DFT results

Pb2CdSnTe4 (space group No. 160), +2% uniaxial strain parallel to [0001] by DFT-PBEsol (remark: without LO-TO splitting) -> ω_max(Γ) 129 cm^-1
Mn2CoAl3 (space group No. 123) by DFT-r2SCAN -> lowest zone-centre optic mode frequency (negative when imaginary) 152.6 cm^-1
VPt2Al (space group No. 225) by DFT-HSE06 -> calculated band-gap energy 0.00 eV
WMoN (space group No. 10) by DFT-r2SCAN -> electrical resistivity at 300 K 40.0 micro-ohm cm
Ga2Si2O7 (space group No. 12) by DFT-r2SCAN -> calculated band-gap energy 4.56 eV
La4Pt4SbAs3 (space group No. 44) by DFT-r2SCAN -> mean atomic volume 23.3 A^3/atom
LaZrGe (space group No. 129) by r2SCAN+SOC -> mean atomic volume 25.8 A^3/atom
CaZn2O3 (space group P63mc) by DFT-PBEsol -> compression modulus 112 GPa
In3Al2Sb2As3 (space group No. 160), -1% uniaxial strain parallel to [1-100] by DFT-r2SCAN (remark: without LO-TO splitting) -> ω_max(Γ) 359 cm^-1
WVS3Se (space group No. 156), (0001) plane strained biaxially by +1.5% by DFT-PBEsol -> density of states N(E) averaged over approximately E_F ± 0.2 eV 0.340 states/eV per atom, DOS spin polarization near E_F -56.40 %, max. atomic spin moment m_s 0.926 μB
Pt2CdCu (space group No. 99) by DFT-PBEsol (remark: doubtful) -> phonon-induced electrical resistivity parallel to the basal plane at room temperature 5.564 micro-ohm cm, 300 K lattice-scattering resistivity along c 8.220 micro-ohm cm, electron mean free path at room temperature 14.50 nm
ZnCd3O4 (space group No. 221) by vdW-DF3-opt2 -> density of states N(E) averaged over approximately E_F ± 0.4 eV 0.229 states/eV per atom